First-principles data

HfSnS4 (P2_1/m, monoclinic), two-dimensional structure, 1-layer; LDA (remark: doubtful: it includes the strain energy of another functional's geometry); formation enthalpy -1.04 eV per atom
Cu3Zn (C2/m), neutral Zn vacancy, 32-atom cell, Zn-rich; LDA (remark: doubtful: it includes the strain energy of another functional's geometry); defect formation enthalpy ΔHf 1.76 eV
BeCdSe2 (Pmn2_1, orthorhombic), (100) facet, film 5.8 angstroms in thickness; HSE06; surface formation energy 0.34 J m-2
La3AuZn2, (110) film, about 8 Å thick, with Ag for the outermost Au; HSE12s+SOC; work function φ 3.12 eV
Ga4Al2P3As3 (Pm); r²SCAN; calculated largest gap near EF 1.542 eV; calculated highest occupied to lowest unoccupied eigenvalue gap 1.542 eV
Ba2WAlO6 (I4/mmm, tetragonal), neutral Ba-site vacancy (VBa), relative to the pure elements, supercell of 30 atoms; r²SCAN; defect formation enthalpy ΔHf 3.07 eV
Sc2Fe3Al (P63/mmc); GGA-PBEsol; incompressibility 133 GPa
RbSbS2 (P-1, triclinic), substitutional Pb impurity at the Sb site (PbSb) (site 2 of 2), 12.5% Pb doping; GGA-PBEsol; total spin magnetic moment of the cell 1 μ_B; largest local magnetic moment (spin contribution) 0.192 μ_B
D03 V3Al, neutral vanadium antisite on the Al site, supercell of 32 atoms; GGA-PBEsol (remark: doubtful: the average over energy may be far from the value at the Fermi level itself, and can even change the other way); electronic density of states near the Fermi level (within about 0.4 eV) 1.122 states/eV per atom
BeZnS2 (I-42d, tetragonal), (110) facet, film 5.4 angstroms in thickness; r²SCAN; calculated smallest direct gap 3.065 eV
Ta3Nb9Cr4 (Pm-3m, cubic); r²SCAN-L; electronic density of states near the Fermi level (within about 0.4 eV) 1.250 states/eV per atom
MgZnGa4O8 (C2/m), neutral Ga vacancy (6-fold site), 28-atom cell; r²SCAN; total spin magnetic moment of the cell 3 μ_B; largest local magnetic moment (spin contribution) 0.555 μ_B
BaLa2Pt (R-3m, rhombohedral); GGA-PBEsol; average volume per atom 38.6 A^3/atom
V2Mo13 (P-1, triclinic), (110) facet, film 8.3 angstroms in thickness; r²SCAN; electronic density of states near the Fermi level (within about 0.2 eV) 0.819 states/eV per atom
BaSr2Zn, thin film exposing the (110) face, ca. 8 Å thick, in the ordered crystal's own setting, outermost Ba sites occupied by Ca; HSE12s+SOC; work function φ 2.64 eV
PdSnSe2, thin film exposing the (11-20) face, ca. 8 Å thick, in the ordered crystal's own setting, outermost Sn sites occupied by Fe; r²SCAN; electronic density of states near the Fermi level (within about 0.2 eV) 0.446 states/eV per atom; near-EF spin polarization 25.34 %; largest local magnetic moment (spin contribution) 3.129 μ_B
In2BiTe (Cmcm), (001) surface, 9.2 Å film; HSE06; work function φ 4.26 eV
Mn2Fe5 (P-1, triclinic); GGA-PBEsol; incompressibility 243 GPa
Ni8ZnSi2 (Immm, orthorhombic); GGA-PBEsol; elastic Debye temperature θD 468.4 K
VSiTe (P4/nmm, tetragonal); rMS-RPBEl (remark: doubtful: it includes the strain energy of another functional's geometry); formation enthalpy -0.32 eV per atom
CaPdAlSi2 (I-4m2, tetragonal), (100) facet, film 6.1 angstroms in thickness; GGA-PBEsol (remark: doubtful); electronic density of states near the Fermi level (within about 0.2 eV) 0.497 states/eV per atom
Ga6PAs5 (P-4m2, tetragonal), neutral Ga-site vacancy (VGa) (site 1 of 3), relative to the pure elements, supercell of 24 atoms; GGA-PBEsol; defect formation enthalpy ΔHf 3.30 eV
MgAgPdZn (Pmmm, orthorhombic); HSE06 (remark: doubtful: it relaxed to a cell whose proportions differ from the given one's by over 8%); calculated E_gap 0.00 eV
Sc3RuPt2 (P4/mmm), (110) surface, 4.6 Å film; GGA-PBEsol; surface formation energy 1.64 J m-2
NiCu2Al (R3m), (11-20) surface, 3.9 Å film; HSE06 (remark: doubtful: it includes the strain energy of another functional's geometry); surface formation energy 1.60 J m-2
Cd2ZnSeTe2 (Cm), (010) surface, 6.6 Å film; GGA-PBEsol; valence band maximum below the vacuum level 5.38 eV
Fe10Si (C2/m), (100) surface, 5.0 Å film; r²SCAN; electronic density of states near the Fermi level (within about 0.2 eV) 0.797 states/eV per atom; near-EF spin polarization -54.31 %; largest local magnetic moment (spin contribution) 3.148 μ_B
hexagonal tungsten monocarbide (P-6m2, hexagonal); MS2; electronic density of states near the Fermi level (within about 0.4 eV) 0.154 states/eV per atom
Si11C (P-4m2); r²SCAN+D3(BJ)-ATM; electronic density of states near the Fermi level (within about 0.4 eV) 0.044 states/eV per atom
WMo4Ge10 (Fmmm, orthorhombic), (001) facet, film 11.7 angstroms in thickness; r²SCAN; surface formation energy 1.82 J m-2
X1-lutetium orthosilicate, substitutional H impurity at the O site (HO) (site 2 of 5), substitution level 1/20; vdW-DF; total spin magnetic moment of the cell 1 μ_B; largest local magnetic moment (spin contribution) 0.268 μ_B
In6N5As (P31m, trigonal), neutral As antisite on the In site (AsIn) (site 2 of 3), supercell of 36 atoms; HSE06; calculated largest gap near EF 0.216 eV; calculated highest occupied to lowest unoccupied eigenvalue gap 0.000 eV